Fe4Pt5Zn (P4/mmm) was studied in r²SCAN + spin-orbit coupling, where its anisotropy constant K equals 5.30 MJ/m³, its MAE equals 1.2 meV per magnetic atom, its magnetocrystalline anisotropy field μ₀H_A equals 11 T, its hardness parameter κ equals 2.14 and its theoretical (BH)_max equals 289 kJ/m³.

The $\mathrm{V_{Al}}$ defect in rhombohedral perovskite AlLaO$_3$ was studied in HSE (remark: the host may rearrange around v_Al(+2); a lower state of v_Al(+2) may be missing; shallow levels aren't counted), where its maximum stable defect charge q equals 2 e.

The 193Ir nuclear gamma resonance (NGR) spectrum of orthorhombic Au$_2$IrCoLa$_5$ (No. 36) was studied in r²SCAN, where its electric quadrupole splitting at the iridium nucleus equals -1.50 mm/s, its EFG V$_{zz}$ (Ir) equals -8.89 ×10²¹ V/m² and its EFG asymmetry parameter η at the Ir site equals 0.77.

cubic Ir$_3$Ca$_2$O$_9$ (No. 204) was studied in r²SCAN, where its EFG V$_{zz}$ (Ir) equals 13.7 ×10²¹ V/m² and its EFG asymmetry parameter η at the Ir site equals 0.35.

orthorhombic Fe$_4$Ba$_2$AsP$_3$ (No. 38) was studied in r²SCAN + spin-orbit coupling, where its m$_L$(Fe) with spins along the c direction equals 0.056 μB and its orbital magnetic moment of iron with spins along the a axis equals 0.057 μB.

IrLiNaCl6 (P-31c, #163) was studied in r²SCAN, where its EFG asymmetry parameter η at the Ir site equals 0.00, its magnitude of the Ir quadrupole coupling constant equals 553 MHz and its highest NQR transition frequency for Ir equals 277 MHz.

F vacancy in Ba3HfF10 (Cmcm) (site 8f at 0 0.4 0.04) was studied in r²SCAN with HSE06 band edges, where its (0/-) thermodynamic transition level below the conduction band edge equals 0.56 eV.

tetragonal ZnFe$_3$Mn$_2$ (No. 123) was studied in r²SCAN + spin-orbit coupling, where its anisotropy constant K equals -1.52 MJ/m³ and its MAE equals -0.15 meV per magnetic atom.